r²SCAN+rVV10 predicts that CsSnTeF [P4mm] has an enthalpy of formation of -1.47 eV/atom.